Ti8Ta2Nb [C2/m]
functional: r2SCAN meta-GGA
Nb NQCC (absolute value): 53.9 MHz
highest Nb NQR frequency: 8.32 MHz